Computed values

[DFT-r2SCAN] LaB2C2 (P4/mbm, no. 127), dilute hafnium at the lanthanum position (remark: with a chemical potential of -1.74 eV for the replaced atom): solution energy relative to the elemental solute = 0.84 eV
[DFT-r2SCAN] TiTa5C3 (C2/m, no. 12), (001) surface, terminated by C over Ti: vacuum work function = 4.7 eV
[r²SCAN+rVV10 with HSE06 band edges] Rb3Tl2I5 (C2/m), Rb vacancy, site 4i at 0.2 0 0.8, in the growth that favours it most (remark: further charges may be stable): defect formation energy at the valence band maximum (q = 0) = 1.49 eV, defect formation energy at the valence band maximum (q = -1) = 2.35 eV
[DFT-r2SCAN] CuMg2InS4 (I-42m), (101) surface, ending in half a plane of Cu over S: surface formation energy = 0.7 J m-2
[DFT-HSE06] zinc-blende SiGe (F-43m, no. 216), complex of arsenic at the silicon position and a germanium monovacancy, long-range-ordered alloy (remark: As_Si–v_Ge(-1) can rearrange into a lower defect; v_Ge(-2) can rearrange into a lower defect): association energy (positive if bound) for As_Si⁺ + V_Ge²⁻ → (As_Si-V_Ge)⁻ = 1.71 eV
[r²SCAN+rVV10 with HSE06 band edges] Cs2Rb3Br5 (C2/m), Ba on Rb's site, site 2a at 0 0 0, in the growth that favours it most: defect formation energy at the valence band maximum (q = +1) = -4.53 eV, defect formation energy at the valence band maximum (q = 0) = 0.45 eV
[r²SCAN with HSE06 band edges] Ag2Ga2Se3S (C2, no. 5), gallium-on-silver antisite, at the allowed chemical potentials that minimize its formation energy (remark: further charges may be stable): defect formation energy at the valence band maximum (q = +2) = -0.78 eV, defect formation energy at the valence band maximum (q = +1) = 0.33 eV, defect formation energy at the valence band maximum (q = 0) = 1.46 eV
[DFT-r2SCAN] monoclinic HfO2 (P2_1/c, no. 14), complex of sulfur at the oxygen position and lithium in an interstitial position (remark: some electrons of S_O–Li_i(-1) may be the host's own; some electrons of Li_i(-1) may be the host's own; a level of S_O–Li_i may be missing): association energy (positive if bound) for S_O⁰ + Li_i⁻ → (S_O-Li_i)⁻ = 0.39 eV
[DFT-r2SCAN] half-Heusler TiPtSn, (100) surface, terminated by a half layer of Pt over TiSn: vacuum work function = 4.2 eV
[r²SCAN+rVV10] HgTcBr4 (P-1): atomic volume = 30 Å³/atom
[DFT-r2SCAN] double perovskite La2ZnRhO6, (010) surface, terminated by a half layer of O over a half layer of O, La, O, ZnRh, O, La, 2 O, 2 O and La: surface formation energy = 1.3 J m-2
[r²SCAN+rVV10 with HSE06 band edges] BaP4Te2 (Pnma, no. 62), tellurium monovacancy, 4c lattice site at (0.44, 0.25, 0.44) in reduced coordinates: charge-state transition level (+/0) referenced to the VBM = 0.19 eV, charge-state transition level (+/0) under the CBM = 1.51 eV, charge-state transition level (0/2−) referenced to the VBM = 1.35 eV, charge-state transition level (0/2−) under the CBM = 0.35 eV